Relaxed structures from a DFT study of interstitial Mo in MoSi2 (I4/mmm)

They can include metastable forms and reference structures, such as a clean host or a free molecule. Learned potentials proposed many of the starting structures, and made any amorphous part.

A periodic cell (Mo101Si200), relaxed in r2SCAN:
301
Lattice="0 0 15.6363 0 -16.0089 0 16.0089 0 0" pbc="T T T"
Mo 0.005 -16.007 0.003
Mo 9.603 -16.007 0.003
Mo 12.808 -15.99 0.007
Mo 12.808 -6.391 0.033
Mo 12.808 -3.193 0.001
Mo 12.808 -12.739 0.062
Si 10.977 -11.21 1.19
Si 14.64 -11.21 1.19
Si 10.795 -7.997 1.195
Si 14.821 -7.997 1.195
Si 1.624 -14.424 1.288
Si 4.804 -14.422 1.288
Si 7.984 -14.424 1.288
Si 11.191 -14.406 1.296
Si 14.425 -14.406 1.296
Si 1.657 -11.22 1.286
Si 4.804 -11.215 1.286
Si 7.95 -11.22 1.286
Si 1.669 -7.999 1.28
Si 4.804 -8.001 1.283
Si 7.939 -7.999 1.28
Si 1.625 -4.785 1.281
Si 4.804 -4.794 1.284
Si 7.983 -4.785 1.281
Si 11.169 -4.77 1.262
Si 14.448 -4.77 1.262
Si 1.608 -1.599 1.286
Si 4.804 -1.603 1.287
Si 8 -1.599 1.286
Si 11.201 -1.591 1.286
Si 14.416 -1.591 1.286
Si 12.808 -8.262 2.024
Mo 12.808 -10.562 2.538
Si 0.073 -12.852 2.642
Si 9.535 -12.852 2.642
Si 3.22 -12.822 2.627
Si 6.387 -12.822 2.627
Si 3.223 -9.614 2.626
Si 6.385 -9.614 2.626
Si 9.534 -9.638 2.65
Si 0.05 -6.356 2.636
Si 3.216 -6.394 2.623
Si 6.392 -6.394 2.623
Si 9.557 -6.356 2.636
Si 12.808 -6.089 2.65
Si 0.014 -3.186 2.622
Si 3.209 -3.198 2.623
Si 6.399 -3.198 2.623
Si 9.594 -3.186 2.622
Si 12.808 -3.165 2.62
Si 0.009 -0.004 2.627
Si 3.212 -0.012 2.623
Si 6.396 -0.012 2.623
Si 9.599 -0.004 2.627
Si 12.808 -0.005 2.634
Si 12.808 -12.959 2.695
Si 0.073 -9.638 2.65
Mo 1.624 -14.433 3.92
Mo 4.804 -14.422 3.914
Mo 7.984 -14.433 3.92
Mo 11.191 -14.433 3.927
Mo 14.426 -14.433 3.927
Mo 1.657 -11.219 3.911
Mo 4.804 -11.216 3.915
Mo 7.95 -11.219 3.911
Mo 1.618 -8 3.908
Mo 4.804 -8.002 3.908
Mo 7.99 -8 3.908
Mo 11.178 -8.013 3.868
Mo 14.439 -8.013 3.868
Mo 1.609 -4.796 3.911
Mo 4.804 -4.801 3.909
Mo 7.998 -4.796 3.911
Mo 11.188 -4.787 3.916
Mo 14.429 -4.787 3.916
Mo 1.608 -1.605 3.913
Mo 4.804 -1.607 3.912
Mo 8 -1.605 3.913
Mo 11.203 -1.605 3.913
Mo 14.414 -1.605 3.913
Mo 10.989 -11.308 4.032
Mo 14.627 -11.308 4.032
Si 12.808 -9.653 5.149
Si 3.217 -12.824 5.211
Si 6.391 -12.824 5.211
Si 12.808 -12.809 5.234
Si 0.034 -9.615 5.224
Si 3.215 -9.611 5.204
Si 6.393 -9.611 5.204
Si 9.574 -9.615 5.224
Si 0.013 -6.409 5.198
Si 3.209 -6.402 5.201
Si 6.399 -6.402 5.201
Si 9.595 -6.409 5.198
Si 12.808 -6.412 5.199
Si 0.019 -3.187 5.209
Si 3.208 -3.201 5.204
Si 6.4 -3.201 5.204
Si 9.588 -3.187 5.209
Si 12.808 -3.189 5.208
Si 0.018 -0.017 5.213
Si 3.212 -0.014 5.208
Si 6.396 -0.014 5.208
Si 9.589 -0.017 5.213
Si 12.808 -0.005 5.209
Si 0.066 -12.869 5.256
Si 9.542 -12.869 5.256
Si 1.621 -14.43 6.549
Si 4.804 -14.421 6.542
Si 7.987 -14.43 6.549
Si 1.621 -11.218 6.548
Si 4.804 -11.214 6.538
Si 7.987 -11.218 6.548
Si 11.178 -11.239 6.547
Si 14.439 -11.239 6.547
Si 1.613 -8.008 6.533
Si 4.804 -8.006 6.533
Si 7.995 -8.008 6.533
Si 11.198 -8.028 6.519
Si 14.419 -8.028 6.519
Si 1.605 -4.805 6.533
Si 4.804 -4.803 6.533
Si 8.003 -4.805 6.533
Si 11.203 -4.803 6.533
Si 14.414 -4.803 6.533
Si 1.609 -1.606 6.541
Si 4.804 -1.609 6.538
Si 7.999 -1.606 6.541
Si 11.206 -1.603 6.539
Si 14.411 -1.603 6.539
Si 11.202 -14.422 6.551
Si 14.415 -14.422 6.551
Mo 0.023 -12.832 7.846
Mo 3.21 -12.82 7.828
Mo 6.397 -12.82 7.828
Mo 9.585 -12.832 7.846
Mo 12.808 -12.824 7.842
Mo 0.016 -9.604 7.829
Mo 3.209 -9.607 7.821
Mo 6.399 -9.607 7.821
Mo 9.592 -9.604 7.829
Mo 12.808 -9.626 7.785
Mo 0 -6.408 7.809
Mo 3.205 -6.403 7.817
Mo 6.403 -6.403 7.817
Mo 9.607 -6.408 7.809
Mo 12.808 -6.418 7.797
Mo 0.001 -3.206 7.82
Mo 3.204 -3.206 7.82
Mo 6.404 -3.206 7.82
Mo 9.607 -3.206 7.82
Mo 12.808 -3.208 7.818
Mo 0.005 -0.012 7.829
Mo 3.208 -0.013 7.828
Mo 6.4 -0.013 7.828
Mo 9.603 -0.012 7.829
Mo 12.808 -0.009 7.828
Si 1.608 -14.42 9.119
Si 4.804 -14.42 9.114
Si 8 -14.42 9.119
Si 11.205 -14.415 9.12
Si 14.412 -14.415 9.12
Si 1.61 -11.214 9.11
Si 4.804 -11.213 9.109
Si 7.998 -11.214 9.11
Si 11.2 -11.218 9.107
Si 14.417 -11.218 9.107
Si 1.607 -8.007 9.103
Si 4.804 -8.005 9.104
Si 8.001 -8.007 9.103
Si 11.207 -8.014 9.095
Si 14.41 -8.014 9.095
Si 1.602 -4.805 9.102
Si 4.804 -4.804 9.104
Si 8.005 -4.805 9.102
Si 11.208 -4.808 9.102
Si 14.409 -4.808 9.102
Si 1.602 -1.607 9.112
Si 4.804 -1.609 9.111
Si 8.005 -1.607 9.112
Si 11.207 -1.605 9.113
Si 14.41 -1.605 9.113
Si 0.008 -12.814 10.445
Si 3.208 -12.817 10.439
Si 6.4 -12.817 10.439
Si 9.6 -12.814 10.445
Si 12.808 -12.812 10.444
Si 0.008 -9.609 10.433
Si 3.208 -9.608 10.433
Si 6.4 -9.608 10.433
Si 9.6 -9.609 10.433
Si 12.808 -9.609 10.425
Si 0.004 -6.404 10.428
Si 3.206 -6.4 10.431
Si 6.402 -6.401 10.431
Si 9.604 -6.404 10.428
Si 12.808 -6.407 10.428
Si 0.001 -3.203 10.438
Si 3.202 -3.202 10.435
Si 6.405 -3.202 10.435
Si 9.607 -3.203 10.438
Si 12.808 -3.203 10.439
Si 0.001 -0.004 10.446
Si 3.204 -0.008 10.441
Si 6.404 -0.008 10.441
Si 9.607 -0.004 10.446
Si 12.808 -0.001 10.449
Mo 1.606 -14.416 11.73
Mo 4.804 -14.418 11.727
Mo 8.002 -14.416 11.73
Mo 11.208 -14.405 11.742
Mo 14.409 -14.405 11.742
Mo 1.613 -11.213 11.722
Mo 4.804 -11.212 11.723
Mo 7.995 -11.213 11.722
Mo 11.203 -11.209 11.727
Mo 14.414 -11.209 11.727
Mo 1.612 -8.001 11.716
Mo 4.804 -8.002 11.72
Mo 7.996 -8.001 11.716
Mo 11.199 -7.997 11.712
Mo 14.418 -7.997 11.712
Mo 1.606 -4.799 11.718
Mo 4.804 -4.799 11.721
Mo 8.002 -4.799 11.718
Mo 11.208 -4.803 11.723
Mo 14.409 -4.803 11.723
Mo 1.601 -1.604 11.728
Mo 4.804 -1.605 11.726
Mo 8.006 -1.604 11.728
Mo 11.209 -1.601 11.732
Mo 14.408 -1.601 11.732
Si 12.808 -16.005 13.023
Si 0.011 -12.811 13.011
Si 3.212 -12.82 13.007
Si 6.395 -12.82 13.007
Si 9.597 -12.811 13.011
Si 12.808 -12.806 13.029
Si 0.025 -9.602 12.99
Si 3.214 -9.608 13.001
Si 6.394 -9.608 13.001
Si 9.583 -9.602 12.99
Si 12.808 -9.598 12.984
Si 0.014 -6.395 12.995
Si 3.212 -6.395 13
Si 6.396 -6.395 13
Si 9.594 -6.395 12.995
Si 12.808 -6.396 13.005
Si 0 -3.2 13.01
Si 3.207 -3.195 13.006
Si 6.4 -3.195 13.006
Si 9.607 -3.2 13.01
Si 12.808 -3.197 13.014
Si -0.001 0.001 13.018
Si 3.206 -0.008 13.011
Si 6.402 -0.008 13.011
Si 9.608 0.001 13.018
Si 1.621 -14.425 14.34
Si 4.804 -14.42 14.343
Si 7.987 -14.425 14.34
Si 1.649 -11.23 14.322
Si 4.804 -11.217 14.34
Si 7.959 -11.23 14.322
Si 11.197 -11.182 14.319
Si 14.42 -11.182 14.319
Si 1.649 -7.99 14.314
Si 4.804 -8 14.337
Si 7.958 -7.99 14.314
Si 11.199 -7.995 14.306
Si 14.418 -7.995 14.306
Si 1.631 -4.775 14.326
Si 4.804 -4.792 14.339
Si 7.977 -4.775 14.326
Si 11.21 -4.801 14.339
Si 14.407 -4.801 14.339
Si 1.605 -1.597 14.344
Si 4.804 -1.601 14.343
Si 8.003 -1.597 14.344
Si 11.207 -1.594 14.35
Si 14.41 -1.594 14.35
Si 11.208 -14.392 14.361
Si 14.409 -14.392 14.361
Mo 12.808 -9.537 15.523
Mo 0.034 -12.817 15.631
Mo 3.214 -12.821 15.632
Mo 6.394 -12.821 15.632
Mo 9.573 -12.817 15.631
Mo 0.088 -9.614 15.585
Mo 3.219 -9.606 15.628
Mo 6.389 -9.606 15.628
Mo 9.52 -9.614 15.585
Mo 0.047 -6.369 15.602
Mo 3.212 -6.394 15.628
Mo 6.396 -6.394 15.628
Mo 9.561 -6.369 15.602
Mo 0.009 -3.196 15.632
Mo 3.208 -3.197 15.633
Mo 6.4 -3.197 15.633
Mo 9.599 -3.196 15.632
Mo 3.207 -0.008 15.635
Mo 6.401 -0.008 15.635

A periodic cell (Mo101Si200), relaxed in r2SCAN:
301
Lattice="0 0 15.6363 0 -16.0089 0 16.0089 0 0" pbc="T T T"
Mo 0.006 -6.396 0.003
Mo 3.208 -6.387 -0.001
Mo 6.401 -6.387 -0.001
Mo 9.603 -6.396 0.003
Mo 12.809 -6.413 0.008
Mo 12.809 -3.202 0.001
Mo 12.809 -0.004 0.033
Mo 12.809 -9.665 0.063
Si 10.796 -14.406 1.195
Si 14.822 -14.406 1.195
Si 10.977 -11.194 1.19
Si 14.64 -11.194 1.19
Si 1.67 -14.405 1.281
Si 4.804 -14.402 1.284
Si 7.939 -14.405 1.281
Si 1.658 -11.184 1.287
Si 4.804 -11.189 1.286
Si 7.951 -11.184 1.287
Si 1.624 -7.98 1.288
Si 4.804 -7.981 1.288
Si 7.985 -7.98 1.288
Si 11.192 -7.997 1.296
Si 14.426 -7.997 1.296
Si 1.609 -4.796 1.286
Si 4.804 -4.792 1.287
Si 8 -4.796 1.286
Si 11.202 -4.803 1.287
Si 14.416 -4.803 1.287
Si 1.626 -1.609 1.282
Si 4.804 -1.601 1.285
Si 7.983 -1.609 1.282
Si 11.169 -1.624 1.263
Si 14.448 -1.624 1.263
Si 12.809 -14.142 2.025
Mo 12.809 -11.842 2.538
Si 3.224 -12.789 2.626
Si 6.385 -12.789 2.626
Si 0.073 -9.552 2.643
Si 3.221 -9.581 2.627
Si 6.388 -9.581 2.627
Si 9.536 -9.552 2.643
Si 0.01 -6.391 2.628
Si 3.212 -6.382 2.624
Si 6.397 -6.382 2.624
Si 9.599 -6.391 2.628
Si 12.809 -6.389 2.634
Si 0.015 -3.209 2.623
Si 3.209 -3.197 2.623
Si 6.4 -3.197 2.623
Si 9.594 -3.209 2.623
Si 12.809 -3.23 2.621
Si 0.051 -0.038 2.637
Si 3.217 -0.001 2.623
Si 6.392 -0.001 2.623
Si 9.558 -0.038 2.637
Si 0.074 -12.766 2.651
Si 9.535 -12.766 2.651
Si 12.809 -9.444 2.695
Si 12.809 -0.305 2.65
Mo 1.619 -14.403 3.908
Mo 4.804 -14.401 3.909
Mo 7.99 -14.403 3.908
Mo 11.178 -14.391 3.868
Mo 14.44 -14.39 3.868
Mo 1.658 -11.184 3.911
Mo 4.804 -11.188 3.915
Mo 7.951 -11.184 3.911
Mo 1.625 -7.97 3.921
Mo 4.804 -7.981 3.915
Mo 7.984 -7.97 3.921
Mo 11.191 -7.97 3.927
Mo 14.426 -7.97 3.927
Mo 1.609 -4.789 3.913
Mo 4.804 -4.787 3.913
Mo 8 -4.789 3.913
Mo 11.203 -4.789 3.913
Mo 14.415 -4.789 3.913
Mo 1.61 -1.598 3.911
Mo 4.804 -1.594 3.91
Mo 7.999 -1.598 3.911
Mo 11.188 -1.607 3.916
Mo 14.429 -1.607 3.916
Mo 10.991 -11.095 4.033
Mo 14.627 -11.095 4.033
Si 12.809 -12.751 5.15
Si 0.013 -15.995 5.199
Si 3.21 -16.001 5.202
Si 6.399 -16.001 5.202
Si 9.596 -15.995 5.199
Si 12.809 -15.992 5.199
Si 0.035 -12.788 5.225
Si 3.215 -12.793 5.204
Si 6.394 -12.793 5.204
Si 9.574 -12.788 5.225
Si 3.217 -9.579 5.212
Si 6.392 -9.579 5.212
Si 12.809 -9.594 5.235
Si 0.019 -6.378 5.213
Si 3.213 -6.38 5.208
Si 6.396 -6.38 5.208
Si 9.59 -6.378 5.213
Si 12.809 -6.389 5.21
Si 0.02 -3.207 5.21
Si 3.208 -3.193 5.204
Si 6.401 -3.193 5.204
Si 9.589 -3.207 5.21
Si 12.809 -3.206 5.209
Si 0.066 -9.534 5.257
Si 9.542 -9.534 5.257
Si 1.613 -14.395 6.534
Si 4.804 -14.397 6.533
Si 7.996 -14.395 6.534
Si 11.198 -14.375 6.52
Si 14.419 -14.375 6.52
Si 1.621 -11.185 6.549
Si 4.804 -11.189 6.538
Si 7.988 -11.185 6.549
Si 11.178 -11.164 6.548
Si 14.439 -11.164 6.548
Si 1.621 -7.973 6.55
Si 4.804 -7.982 6.542
Si 7.987 -7.973 6.55
Si 1.609 -4.788 6.541
Si 4.804 -4.786 6.539
Si 7.999 -4.788 6.541
Si 11.206 -4.792 6.54
Si 14.412 -4.792 6.54
Si 1.605 -1.589 6.533
Si 4.804 -1.591 6.533
Si 8.004 -1.589 6.533
Si 11.203 -1.591 6.533
Si 14.415 -1.591 6.533
Si 11.203 -7.981 6.552
Si 14.415 -7.981 6.552
Mo 0.001 -15.995 7.81
Mo 3.205 -16 7.818
Mo 6.404 -16 7.818
Mo 9.608 -15.995 7.81
Mo 12.809 -15.985 7.798
Mo 0.016 -12.799 7.829
Mo 3.209 -12.796 7.822
Mo 6.4 -12.796 7.822
Mo 9.593 -12.799 7.829
Mo 12.809 -12.777 7.786
Mo 0.024 -9.572 7.847
Mo 3.211 -9.583 7.828
Mo 6.398 -9.583 7.828
Mo 9.585 -9.572 7.847
Mo 12.809 -9.579 7.843
Mo 0.005 -6.382 7.83
Mo 3.208 -6.382 7.828
Mo 6.401 -6.382 7.828
Mo 9.604 -6.382 7.83
Mo 12.809 -6.386 7.829
Mo 0.002 -3.188 7.821
Mo 3.204 -3.188 7.82
Mo 6.405 -3.188 7.82
Mo 9.607 -3.188 7.821
Mo 12.809 -3.186 7.818
Si 1.607 -14.396 9.104
Si 4.804 -14.399 9.105
Si 8.002 -14.396 9.104
Si 11.208 -14.389 9.096
Si 14.41 -14.389 9.096
Si 1.61 -11.19 9.111
Si 4.804 -11.191 9.11
Si 7.998 -11.19 9.111
Si 11.201 -11.185 9.108
Si 14.417 -11.185 9.108
Si 1.609 -7.983 9.12
Si 4.804 -7.984 9.114
Si 8 -7.983 9.12
Si 11.206 -7.989 9.12
Si 14.412 -7.989 9.12
Si 1.603 -4.787 9.113
Si 4.804 -4.785 9.111
Si 8.006 -4.787 9.113
Si 11.207 -4.789 9.113
Si 14.411 -4.789 9.113
Si 1.603 -1.589 9.103
Si 4.804 -1.591 9.105
Si 8.006 -1.589 9.103
Si 11.208 -1.587 9.102
Si 14.409 -1.587 9.102
Si 0.005 -15.999 10.428
Si 3.207 -16.003 10.431
Si 6.402 -16.003 10.431
Si 9.604 -15.999 10.428
Si 12.809 -15.996 10.429
Si 0.009 -12.794 10.433
Si 3.209 -12.795 10.434
Si 6.4 -12.795 10.434
Si 9.6 -12.794 10.433
Si 12.809 -12.794 10.426
Si 0.009 -9.589 10.445
Si 3.208 -9.587 10.439
Si 6.401 -9.587 10.439
Si 9.6 -9.589 10.445
Si 12.809 -9.592 10.445
Si 0.002 -6.391 10.447
Si 3.204 -6.386 10.442
Si 6.405 -6.386 10.442
Si 9.607 -6.391 10.447
Si 12.809 -6.394 10.45
Si 0.001 -3.192 10.439
Si 3.203 -3.192 10.436
Si 6.406 -3.192 10.436
Si 9.608 -3.192 10.439
Si 12.809 -3.192 10.44
Mo 1.612 -14.403 11.716
Mo 4.804 -14.402 11.721
Mo 7.997 -14.403 11.716
Mo 11.199 -14.407 11.713
Mo 14.418 -14.406 11.713
Mo 1.613 -11.19 11.723
Mo 4.804 -11.191 11.724
Mo 7.996 -11.19 11.723
Mo 11.203 -11.195 11.727
Mo 14.415 -11.195 11.727
Mo 1.607 -7.987 11.73
Mo 4.804 -7.985 11.728
Mo 8.002 -7.987 11.73
Mo 11.208 -7.998 11.742
Mo 14.41 -7.998 11.742
Mo 1.602 -4.791 11.729
Mo 4.804 -4.79 11.726
Mo 8.007 -4.791 11.729
Mo 11.21 -4.793 11.732
Mo 14.408 -4.793 11.732
Mo 1.606 -1.596 11.719
Mo 4.804 -1.595 11.721
Mo 8.003 -1.596 11.719
Mo 11.209 -1.591 11.724
Mo 14.409 -1.591 11.724
Si 0.025 -12.801 12.991
Si 3.215 -12.796 13.002
Si 6.394 -12.796 13.002
Si 9.583 -12.801 12.991
Si 12.809 -12.806 12.985
Si 0.012 -9.592 13.012
Si 3.213 -9.583 13.007
Si 6.396 -9.583 13.007
Si 9.597 -9.592 13.012
Si 12.809 -9.597 13.03
Si 0 -6.396 13.019
Si 3.206 -6.386 13.012
Si 6.403 -6.386 13.012
Si 9.609 -6.396 13.019
Si 12.809 -6.398 13.024
Si 0.001 -3.195 13.011
Si 3.208 -3.199 13.007
Si 6.401 -3.199 13.007
Si 9.608 -3.195 13.011
Si 12.809 -3.197 13.014
Si 0.015 0.001 12.995
Si 3.213 0.001 13.001
Si 6.396 0.001 13.001
Si 9.594 0.001 12.995
Si 12.809 0.001 13.005
Si 1.65 -14.414 14.315
Si 4.804 -14.403 14.338
Si 7.959 -14.414 14.315
Si 11.2 -14.408 14.306
Si 14.418 -14.408 14.307
Si 1.649 -11.173 14.323
Si 4.804 -11.187 14.34
Si 7.96 -11.173 14.323
Si 11.197 -11.222 14.319
Si 14.421 -11.222 14.319
Si 1.621 -7.978 14.341
Si 4.804 -7.983 14.344
Si 7.988 -7.978 14.341
Si 1.605 -4.798 14.344
Si 4.804 -4.793 14.344
Si 8.004 -4.798 14.344
Si 1.631 -1.62 14.327
Si 4.804 -1.602 14.339
Si 7.978 -1.62 14.327
Si 11.21 -1.593 14.34
Si 14.408 -1.593 14.34
Si 11.209 -8.012 14.361
Si 14.409 -8.012 14.361
Si 11.207 -4.8 14.35
Si 14.41 -4.8 14.35
Mo 12.809 -12.867 15.524
Mo 0.089 -12.79 15.586
Mo 3.219 -12.797 15.628
Mo 6.39 -12.797 15.628
Mo 9.52 -12.79 15.586
Mo 0.035 -9.586 15.631
Mo 3.214 -9.582 15.632
Mo 6.395 -9.582 15.632
Mo 9.574 -9.586 15.631
Mo 0.009 -3.199 15.632
Mo 3.208 -3.197 15.633
Mo 6.401 -3.197 15.633
Mo 9.6 -3.199 15.632
Mo 0.047 -0.026 15.602
Mo 3.212 0 15.629
Mo 6.397 0 15.629
Mo 9.562 -0.026 15.602
